Calculated properties

r2SCAN ΔSCF on r2SCAN+rVV10 geometries run on α-cristobalite SiO2(101) with 2.4 OSiMe3 and 2.4 OH per nm², C atom (in COS; bonded to O and S, and to C of the surface) of reacted COS (turned into C2H3OS (with CH3 from the slab, on Si)), coverage 0.61 per nm² (remark: not checked against measurements; one of several forms of this termination; other products may be lower; less sure, as electrons probably drifted into a level that the hole pulls down) finished: C 1s core-level shift with respect to the C atom bound to O and S in gaseous COS = -2.74 eV, ΔE_final C 1s vs. C bonded to O and S in COS vapour = -1.74 eV
DFT (LDA) run on halite-structure MgO with 1 Ti at Mg sites plus 1 Mg vacancy, 16 formula units per cell, minimum-energy configuration among those sampled, fully optimized, I4/mmm symmetry, a ≤ b ≤ c in pseudocubic notation (remark: the same calculation in PBEsol on the r2SCAN+rVV10 structure missed its lab check) finished: high-frequency dielectric constant along a = 3.42, relative permittivity at optical frequencies for E ∥ b = 3.42, c-axis electronic dielectric constant = 3.37